| Crystal | Case | Method | Remark | Result |
|---|---|---|---|---|
| C-for-Si substitution in the near-interface region of SiO2 on polar-oriented 4H-SiC | SiO2 on Si-face 4H-SiC(0001), interface 1, 3.2 Å deep in the 4H-SiC, site with 4 C neighbours | TASK | one site in one model; shallow levels aren't counted | favored charge state with the Fermi energy at the 4H-SiC VBM 0.00 e; defect charge state with the Fermi level at the conduction band edge of 4H-SiC -1 e |
| the reaction SiHI3* → SiI3* + H* on Si-terminated C49-TiSi2(021) (axes a < c < b) | - | rev-vdW-DF2 | this method missed its lab check | activation energy from the adsorbed reactant 0.09 eV; saddle-point energy with respect to the gaseous reactant -0.56 eV |
| R3m-phase InGaZnO4 doped on the O site at F/(F + O) = 6.25 at.% (3.1×10²¹ F atoms/cm³) | crystal with Ga and Zn in separate layers, periodic array of neutral dopants, site beside 1 Ga and 3 Zn, at the undoped r2SCAN lattice, site symmetry 3m, no spin-orbit coupling | r²SCAN | not checked against measurements; another form is close in energy, and other methods may prefer it | energy of the lowest VBM-derived level in the doped crystal relative to the undoped VBM -0.994 eV; share of the valence-band-edge spectral weight in the lowest split level 8 %; E_v(doped) − E_v(undoped) for the second-lowest sublevel of the split edge -0.276 eV; weight of the second-lowest split VBM level in the spectral function 70 % |
| gaseous TaF(NH2) | name: amidofluorotantalum | binary-encounter-Bethe (BEB) theory on Hartree-Fock orbitals with an ωB97M-V threshold | not checked against measurements; Hartree-Fock's electronic state may differ from DFT's; a ground state's spin is unsure | total ionisation cross section σ_ion for 50 eV electrons 8.10 Å²; total ionisation cross section σ_ion for 70 eV electrons 8.52 Å²; total ionisation cross section σ_ion for 100 eV electrons 8.34 Å²; total ionisation cross section σ_ion for 200 eV electrons 6.78 Å²; total ionisation cross section σ_ion for 500 eV electrons 4.10 Å²; total ionisation cross section σ_ion for 1000 eV electrons 2.52 Å² |